Computed values

Within PBEsol, iron digermanide in Fmmm (under biaxial strain of +2% in the (001) plane, other dimensions fixed) is found to have a magnetic moment per atom of 0.00 Bohr magnetons per atom.
Within PBE+U, Ca1 Fe3 Mn4 O12 in R-3 is found to have a magnetic moment per atom of 0.00 Bohr magnetons per atom.
Within LDA, O3 Ti1 V1 in Pm-3m (at 4 GPa) is found to have a magnetic moment per atom of 0.60 Bohr magnetons per atom.
Ca3 Mn2 O9 Ti1 in P-3m1 was studied in PBE+U, where its magnetic moment per atom equals 0.00 Bohr magnetons per atom.
Within r2SCAN, Fe1 K4 O3 in C2/m is found to have a magnetic moment per atom of 0.50 Bohr magnetons per atom.
Within PBEsol, LaFeTi2O6 in I-42m (on the lattice of LaFeSc2O6) is found to have a magnetic moment per atom of 0.32 Bohr magnetons per atom.
Within PBE, MnCdO2 in P4/mmm (on the lattice of MgCdO2) is found to have a magnetic moment per atom of 1.24 Bohr magnetons per atom.
AgVGe2O6 in C2/c was studied in r2SCAN, where its magnetic moment per atom equals 0.20 Bohr magnetons per atom.